Simulation summary

crystal & symmetry & theory & remark & result \\
\hline
RbNiRhS$_{3}$ & P2$_{1}$/m & r2SCAN meta-GGA & With all its spins parallel, the crystal lies 48 meV per spin above this order in r2SCAN, which is far less than in the model. So its spins don't follow the model, and none of these values can be relied on & average spin moment per Ni atom including induced moments 1.26 μ_B \\
GdVO$_{3}$ & Pc & r2SCAN meta-GGA & - & average spin moment per Gd atom including induced moments 6.96 μ_B; average spin moment per V atom including induced moments 1.8 μ_B \\
ZrCuSiAs-type LaMnAsO & - & r2SCAN meta-GGA & - & average spin moment per Mn atom including induced moments 4.6 μ_B \\
GdYH$_{2}$Br$_{4}$ & P-6m2 & r2SCAN+rVV10 & - & average spin moment per Gd atom including induced moments 7 μ_B \\
MnTiV$_{2}$O$_{6}$ & P1 & r2SCAN meta-GGA & - & average spin moment per Mn atom including induced moments 4.84 μ_B \\
CuRh$_{2}$O$_{4}$ & Fd-3m & r2SCAN meta-GGA & - & average spin moment per Cu atom including induced moments 1 μ_B \\
Sr2CuFeO6 & Fm-3m & r2SCAN meta-GGA & - & average spin moment per Fe atom including induced moments 4.77 μ_B \\
α-Li$_{2}$MnSnS$_{4}$ & - & r2SCAN meta-GGA & - & average spin moment per Mn atom including induced moments 5 μ_B \\
Sc$_{2}$ZrZn & P4/mmm & r2SCAN meta-GGA & With all its spins parallel, the crystal lies 3.0 meV per spin above this order in r2SCAN, which is far less than in the model. So its spins don't follow the model, and none of these values can be relied on & average spin moment per Zr atom including induced moments 0.51 μ_B \\
VNi2Pt & I4/mmm & r2SCAN meta-GGA & - & average spin moment per V atom including induced moments 0.55 μ_B \\
C$_{22}$H$_{24}$CuN$_{6}$O$_{10}$ & P-1 & r2SCAN+rVV10 & - & average spin moment per Cu atom including induced moments 1 μ_B \\
Hf$_{4}$Mn$_{2}$In$_{5}$ & P2/m & r2SCAN meta-GGA & - & average spin moment per Mn atom including induced moments 2.23 μ_B \\